AgScTeSe (P3m1) | r2SCAN+rVV10 | mean atomic volume: 24 Å^3/atom
Sb2Se2S (Pnma), temperature: 900, bands: hse06, carriers: electrons, doping: 19 | AMSET without the carriers' screening of phonons (r2SCAN's bands fitted to HSE06's, with spin-orbit coupling) | μe (AMSET, 900 K): 10 cm2/V·s | AMSET-calculated n-type mobility at 900 K along the axis with the second-highest mobility: 4 cm2/V·s | fraction of electron scattering due to polar phonons in the pure crystal at 900 K: 92 % | polar optical phonon scattering rate of electrons in the pure crystal at 900 K: 318.2 per ps | electron mobility at n = 10¹⁹ cm⁻³ and 900 K (AMSET): 9 cm2/V·s | n-type electrical conductivity from AMSET at a carrier density of 10¹⁹ cm⁻³ and T = 900 K: 15 S/cm
BaAl3 (P6_3/mmc) | r2SCAN | mean atomic volume: 27 Å^3/atom
Fe5AlS8 (F-43m), (210) surface, no spin | PBEsol | E_surf: 1.0 J/m²
Cd2Ga4SiP4S4 (P-4) | r2SCAN | calculated VBM–CBM gap: 1.7 eV
Hf5Si3B (P63/mcm), (11-22) surface | r2SCAN | work function Φ: 3.8 eV
CuMg2AlS4 (Pmn2_1) | r2SCAN, of the electrons alone, at long wavelengths | birefringence: 0.049 | refr. index: 2.171
AgBe3AlTe5 (P1) | r2SCAN | r2SCAN electronic dielectric constant: 7.40
Cu3BO3 (R-3c) | r2SCAN+U | shear modulus G: 23 GPa | Young's modulus: 64 GPa
RbK2InAs2 (Ibam) | r2SCAN+rVV10 | mean atomic volume: 35 Å^3/atom
ErIrBe4 (F-43m) | r2SCAN (remark: 4f levels left out) | calculated VBM–CBM gap: 0.9 eV
Li5C16F3 (P321) | r2SCAN | net magnetization: 0.0 μB/atom